DFT results

| Formula | Space group | Method | Energy of formation [eV per atom] | experiment |
|---|---|---|---|---|
| SiC (carborundum) | Cm, #8 | GGA-PBEsol | 0.6 | SiC (3C, F-43m): formation enthalpy = -62.7 kJ/mol, or -0.325 eV/atom (298 K) |